First-principles data

WC predicts that rhombohedral Ga1 In1 S6 Sb2 (space group R3) (remark: doubtful: the cell and its end members may not have kept one structure) has an energy of mixing from SbInS3 and SbGaS3 in the R3c structure of 4.368 meV/atom.